r2SCAN+rVV10 gives triclinic N2 Na1 O8 in P-1, No. 2 an electron band mass of 15.00 m_0.
DFT-r2SCAN gives Y3CoRh in P21/m a 44 component of the elastic stiffness tensor in Voigt notation of 26.6 GPa, a 55 component of the elastic stiffness tensor in Voigt notation of 21.8 GPa, a 66 component of the elastic stiffness tensor in Voigt notation of 30.3 GPa, a 15 component of the elastic stiffness tensor in Voigt notation of -2.8 GPa, a 25 component of the elastic stiffness tensor in Voigt notation of 1.7 GPa and a 35 component of the elastic stiffness tensor in Voigt notation of -3.7 GPa.
DFT-r2SCAN predicts that ScPt2In in Fm-3m has a N(EF) with SOC of 0.43 per eV per atom.
r2SCAN+U predicts that monoclinic Mn1 O8 Sn2 Sr2 in C2/m, No. 12 has an absolute local spin moment on Mn including SOC of 2.68 Bohr magnetons.
DFT-r2SCAN predicts that monoclinic As1 Ni1 P1 in P2_1/c, No. 14 has an intraband plasma frequency of 3.03 eV, an RMS Fermi velocity of 4.30 ×10⁵ m/s, an electrical resistivity times electron MFP of 25.9 ×10⁻¹⁶ Ω m², a smallest intraband plasma frequency of 2.81 eV, a largest principal value of ωp of 3.36 eV and a product of resistivity and electron mean free path along the most favourable axis of 23.6 ×10⁻¹⁶ Ω m².
r2SCAN+rVV10 gives monoclinic Ce2 S6 Tl3 Y1 in C2/m, No. 12 a formation energy from the elements of -1.7 eV per atom.
DFT-r2SCAN predicts that Ca3Sc2(SeO3)6 in R-3c has a calculated Eg^dir of 4.35 eV.
DFT-r2SCAN gives Mg3ZnAl3Ge2 in P-62m an optical dielectric constant (real part, 633 nm) of 6.5 and an optical dielectric constant (imaginary part, 633 nm) of 41.
DFT-r2SCAN gives hexagonal Al1 Sb3 Ti5 in P6_3/mcm, No. 193 a calculated fundamental gap including spin–orbit effects of 0.00 eV.
DFT-r2SCAN predicts that Nb2V4Fe3N3 in C2/c has a magnetic moment of 0.0 μB per atom.
DFT-r2SCAN gives tetragonal ordered Sn2Sb0.5As2.5 in I4/mmm, No. 139 an imaginary part of the interband dielectric function at 0.5 eV of 32, an imaginary part of the interband dielectric function at 0.75 eV of 19, an imaginary part of the interband dielectric function at 1 eV of 17, an imaginary part of the interband dielectric function at 1.25 eV of 26, an imaginary part of the interband dielectric function at 1.5 eV of 40 and an imaginary part of the interband dielectric function at 2 eV of 39.
r2SCAN+rVV10 shifted to the HSE06 gap predicts that C10H16N2O8 in P-1 has a refractive index at 589 nm for light polarized at 7° to b of 1.50, a principal refractive index at 589 nm (11° from a) of 1.65 and a refractive index (589 nm, nearly ⊥ ab plane) of 1.92.
r2SCAN+rVV10 predicts that triclinic C14H34B18CoOS4 in P1, No. 1 has an n-type DOS effective mass of 5.0 m_0, an effective density of states at the conduction band edge at 300 K of 2.8e+20 cm^-3, a spacing of the two lowest conduction bands in the spin channel of the CBM of 1.48 eV, an exchange splitting between the conduction band minima of the two spin channels of 1.57 eV, an effective mass (holes) of 5.1 m_0 and a m*_DOS,h of 4.4 m_0.
r2SCAN+U+rVV10 predicts that Na2WCl6 in P21/c has an avg. Bader vol. (Na) of 9.4 Å3, an avg. Bader vol. (W) of 12.9 Å3 and an avg. Bader vol. (Cl) of 29.9 Å3.
DFT-r2SCAN gives MnNiRh2 in P4/mmm a colour parameter L* of 85, a color coordinate a* of 2, a CIELAB b* (+ yellow, − blue) of 0.00 and a colour coordinate C* (CIELAB) of 2.
r2SCAN+rVV10 gives anti-K2NiF4-type Ba4As2O a 5p-projected electron count per Ba site in the occupied bands of 5.9, a normalized first moment of the occupied Ba 5p projected density of states about the VBM of -13.18 eV, a 4s-projected electron count per As site in the occupied bands of 1.8, a normalized first moment of the occupied As 4s projected density of states about the VBM of -8.83 eV, a 4p-projected electron count per As site in the occupied bands of 4.9 and a normalized first moment of the occupied As 4p projected density of states about the VBM of -0.87 eV.
DFT-r2SCAN gives orthorhombic Ag3 Al2 Ba1 in Cmcm, No. 63 an optical dielectric constant (real part, 633 nm) of -5.2 and an optical dielectric constant (imaginary part, 633 nm) of 14.
DFT-r2SCAN gives Ba2In3Ga in Cm a gallium electric field gradient (Vzz) of 1.28 ×10²¹ V/m², an asymmetry parameter of the electric field gradient at Ga of 0.79, a magnitude of the Ga quadrupole coupling constant of 5.30 MHz and a highest NQR transition frequency for Ga of 2.91 MHz.
r2SCAN+rVV10 gives RbTl2ZnCl5 in I4/mcm an ab-plane hole mass of 0.74 m_0 and a mh* (∥ c) of 15 m_0.
r2SCAN+rVV10 predicts that triclinic C14H18F4I2N2S2 in P-1, No. 2 has a 3p-projected electron count per S site in the occupied bands of 4.1, a normalized first moment of the occupied S 3p projected density of states about the VBM of -2.25 eV, a 5p-projected electron count per I site in the occupied bands of 4.8, a normalized first moment of the occupied I 5p projected density of states about the VBM of -2.13 eV, a 2p-projected electron count per F site in the occupied bands of 5.2 and a normalized first moment of the occupied F 2p projected density of states about the VBM of -6.79 eV.
r2SCAN+rVV10 predicts that triclinic ZnS2O6·6H2O in P-1, No. 2 has a nearest-neighbour bond length d(H–O) of 0.97 Å, a nearest-neighbour bond length d(S–O) of 1.46 Å and a nearest-neighbour bond length d(Zn–O) of 2.07 Å.
r2SCAN+rVV10 predicts that K4Y3ThS8 in R-3m has an imaginary part of the interband dielectric function at 3 eV of 0.23 and an imaginary part of the interband dielectric function at 5 eV of 4.0.
DFT-r2SCAN predicts that cubic Ag4 Au1 La1 in F-43m, No. 216 has a 11 component of the elastic stiffness tensor in Voigt notation of 125 GPa, a 12 component of the elastic stiffness tensor in Voigt notation of 77.7 GPa and a 44 component of the elastic stiffness tensor in Voigt notation of 22.5 GPa.
DFT-r2SCAN predicts that tetragonal Ba1 Pt2 Sn1 Zn1 in I-4m2, No. 119 has a 400–700 nm absorption cross section per volume of a sphere in water in the small-particle limit of 23 μm²/μm³ and a 700–1350 nm absorption cross section per volume of a sphere in water in the small-particle limit of 6.6 μm²/μm³.